amorphous InGaZnO4 (cooled at 270 K/ps), O atom (of a hydroxyl; neighbours In at 2.15 Å (which has 6 O), In at 2.23 Å (5 O); H at 0.963 Å; 0.96 Å from the defect) at interstitial H (charge -1; as a hydroxyl; nearest metals In at 2.7 Å, In at 2.8 Å, Ga at 3.2 Å, In at 3.5 Å and Zn at 3.5 Å) by r2SCAN (remark: such values missed their lab check; a learned potential made the glass; it may ionize in a larger cell; metals trap two of the electrons, and in HSE06 such forms are almost never as stable as charge +1) => nuclear quadrupole coupling constant C_Q of ¹⁷O -7.29 MHz, EFG asymmetry parameter η 0.64